r2SCAN + a Boltzmann size-effect model gives tetragonal Mo5Si3 in No. 140 ((101) top surface, current in that plane and perpendicular to [11-1], single crystal with fully diffuse surfaces) (remark: not checked against measurements; its bulk resistivity comes from a calculation that missed its lab check) a thin-film resistivity at 295 K (5 nm thick) of 54.6 μΩ cm, a thin-film resistivity at 295 K (10 nm thick) of 47.2 μΩ cm and a thin-film resistivity at 295 K (20 nm thick) of 43.6 μΩ cm.

r2SCAN + a Boltzmann size-effect model gives CrB-type ZrAl in Cmcm ((001) top surface, current along [100], single crystal with fully diffuse surfaces) (remark: not checked against measurements; its bulk resistivity comes from a calculation that missed its lab check) a thin-film resistivity at 295 K (5 nm thick) of 21.2 μΩ cm, a thin-film resistivity at 295 K (10 nm thick) of 19.1 μΩ cm and a thin-film resistivity at 295 K (20 nm thick) of 18.1 μΩ cm.

r2SCAN + a Boltzmann size-effect model gives monoclinic Al8Mo3 in No. 12 ((111) top surface, current along [1-10], single crystal with fully diffuse surfaces) (remark: not checked against measurements; its bulk resistivity comes from a calculation that missed its lab check; it has a gap in HSE06, so may be no metal) a thin-film resistivity at 295 K (5 nm thick) of 508 μΩ cm, a thin-film resistivity at 295 K (10 nm thick) of 380 μΩ cm and a thin-film resistivity at 295 K (20 nm thick) of 304 μΩ cm.

PBEsol + a Boltzmann size-effect model gives anti-NiAs-type RhB (averaged over orientations, single crystal with fully diffuse surfaces) (remark: not checked against measurements; its bulk resistivity comes from a calculation that missed its lab check) a thin-film resistivity at 295 K (5 nm thick) of 24.1 μΩ cm, a thin-film resistivity at 295 K (10 nm thick) of 16.5 μΩ cm, a thin-film resistivity at 295 K (20 nm thick) of 12.2 μΩ cm and a thin-film resistivity at 295 K (50 nm thick) of 9.35 μΩ cm.

r2SCAN + a Boltzmann size-effect model gives LiPd2Sn in Fm-3m (averaged over orientations, single crystal with fully diffuse surfaces) (remark: not checked against measurements; its bulk resistivity comes from a calculation that missed its lab check; the phonons aren't converged; the lattice has imaginary phonons at 295 K in one or more functionals) a thin-film resistivity at 295 K (5 nm thick) of 17.6 μΩ cm, a thin-film resistivity at 295 K (10 nm thick) of 13.5 μΩ cm, a thin-film resistivity at 295 K (20 nm thick) of 11.3 μΩ cm and a thin-film resistivity at 295 K (50 nm thick) of 9.89 μΩ cm.

r2SCAN + a Boltzmann size-effect model predicts that cubic LiCu2Si in No. 225 ((001) top surface, current in that plane and perpendicular to [110], single crystal with fully diffuse surfaces) (remark: not checked against measurements; its bulk resistivity comes from a calculation that missed its lab check) has a thin-film resistivity at 295 K (5 nm thick) of 13.6 μΩ cm, a thin-film resistivity at 295 K (10 nm thick) of 10.0 μΩ cm and a thin-film resistivity at 295 K (20 nm thick) of 7.80 μΩ cm.

r2SCAN + a Boltzmann size-effect model gives tetragonal Ta3B2 in No. 127 ((111) top surface, current along [10-1], single crystal with fully diffuse surfaces) (remark: not checked against measurements; its bulk resistivity comes from a calculation that missed its lab check) a thin-film resistivity at 295 K (5 nm thick) of 25.8 μΩ cm, a thin-film resistivity at 295 K (10 nm thick) of 18.4 μΩ cm and a thin-film resistivity at 295 K (20 nm thick) of 14.2 μΩ cm.

r2SCAN + a Boltzmann size-effect model gives Heusler MgNi2Sn ((001) top surface, current along [110], single crystal with fully diffuse surfaces) (remark: not checked against measurements; its bulk resistivity comes from a calculation that missed its lab check) a thin-film resistivity at 295 K (5 nm thick) of 19.6 μΩ cm, a thin-film resistivity at 295 K (10 nm thick) of 14.6 μΩ cm and a thin-film resistivity at 295 K (20 nm thick) of 11.6 μΩ cm.

PBEsol + a Boltzmann size-effect model predicts that YRh2Si2 in I4/mmm (averaged over orientations, single crystal with fully diffuse surfaces) (remark: not checked against measurements; its bulk resistivity comes from a calculation that missed its lab check) has a thin-film resistivity at 295 K (5 nm thick) of 36.0 μΩ cm, a thin-film resistivity at 295 K (10 nm thick) of 27.7 μΩ cm, a thin-film resistivity at 295 K (20 nm thick) of 23.2 μΩ cm and a thin-film resistivity at 295 K (50 nm thick) of 20.5 μΩ cm.

r2SCAN + a Boltzmann size-effect model predicts that CsCl-type ScAg ((110) top surface, current in that plane and perpendicular to [001], single crystal with fully diffuse surfaces) (remark: not checked against measurements; its bulk resistivity comes from a calculation that missed its lab check) has a thin-film resistivity at 295 K (5 nm thick) of 34.6 μΩ cm, a thin-film resistivity at 295 K (10 nm thick) of 26.3 μΩ cm and a thin-film resistivity at 295 K (20 nm thick) of 22.4 μΩ cm.

r2SCAN + a Boltzmann size-effect model gives L12 NbRu3 in Pm-3m (averaged over orientations, single crystal with fully diffuse surfaces) (remark: not checked against measurements; its bulk resistivity comes from a calculation that missed its lab check) a thin-film resistivity at 295 K (5 nm thick) of 18.1 μΩ cm, a thin-film resistivity at 295 K (10 nm thick) of 15.5 μΩ cm, a thin-film resistivity at 295 K (20 nm thick) of 14.1 μΩ cm and a thin-film resistivity at 295 K (50 nm thick) of 13.3 μΩ cm.

r2SCAN + a Boltzmann size-effect model predicts that Heusler Cu2ZrAl ((111) top surface, current along [10-1], single crystal with fully diffuse surfaces) (remark: not checked against measurements; its bulk resistivity comes from a calculation that missed its lab check) has a thin-film resistivity at 295 K (5 nm thick) of 31.5 μΩ cm, a thin-film resistivity at 295 K (10 nm thick) of 23.8 μΩ cm and a thin-film resistivity at 295 K (20 nm thick) of 20.0 μΩ cm.

r2SCAN + a Boltzmann size-effect model predicts that C14 ReBe2 ((11-20) top surface, current along [0001], single crystal with fully diffuse surfaces) (remark: not checked against measurements; its bulk resistivity comes from a calculation that missed its lab check) has a thin-film resistivity at 295 K (5 nm thick) of 17.3 μΩ cm, a thin-film resistivity at 295 K (10 nm thick) of 14.4 μΩ cm and a thin-film resistivity at 295 K (20 nm thick) of 12.9 μΩ cm.

r2SCAN + a Boltzmann size-effect model gives L21 Ni2HfAl (averaged over orientations, single crystal with fully diffuse surfaces) (remark: not checked against measurements; its bulk resistivity comes from a calculation that missed its lab check) a thin-film resistivity at 295 K (5 nm thick) of 49.0 μΩ cm, a thin-film resistivity at 295 K (10 nm thick) of 43.4 μΩ cm, a thin-film resistivity at 295 K (20 nm thick) of 40.8 μΩ cm and a thin-film resistivity at 295 K (50 nm thick) of 39.4 μΩ cm.

r2SCAN + a Boltzmann size-effect model predicts that fluorite-type CoSi2 (averaged over orientations, single crystal with fully diffuse surfaces) (remark: not checked against measurements; its bulk resistivity comes from a calculation that missed its lab check) has a thin-film resistivity at 295 K (5 nm thick) of 17.6 μΩ cm, a thin-film resistivity at 295 K (10 nm thick) of 13.3 μΩ cm, a thin-film resistivity at 295 K (20 nm thick) of 10.9 μΩ cm and a thin-film resistivity at 295 K (50 nm thick) of 9.56 μΩ cm.

r2SCAN + a Boltzmann size-effect model gives hexagonal Au2InGa2 in No. 194 (averaged over orientations, single crystal with fully diffuse surfaces) (remark: not checked against measurements; its bulk resistivity comes from a calculation that missed its lab check) a thin-film resistivity at 295 K (5 nm thick) of 26.7 μΩ cm, a thin-film resistivity at 295 K (10 nm thick) of 20.2 μΩ cm, a thin-film resistivity at 295 K (20 nm thick) of 16.6 μΩ cm and a thin-film resistivity at 295 K (50 nm thick) of 14.5 μΩ cm.